Calculated properties

Rb2ThO3 (C2/m)
functional: DFT (r2SCAN)
me*: 0.50 m_0